Computed values

baddeleyite-type HfO2, In–Ti defect pair (In_Hf–Ti_Hf) by PBE0 => pairing energy (energy cost of separating the pair) for (In_Hf–Ti_Hf)^{×} from In_Hf^{×} + Ti_Hf^{×} 0.20 eV, pairing energy (energy cost of separating the pair) for (In_Hf–Ti_Hf)′ from In_Hf′ + Ti_Hf^{×} 0.17 eV, pairing energy (energy cost of separating the pair) for (In_Hf–Ti_Hf)′′ from In_Hf′ + Ti_Hf′ -0.15 eV, pairing energy (energy cost of separating the pair) for (In_Hf–Ti_Hf)′′′ from In_Hf′ + Ti_Hf′′ -0.33 eV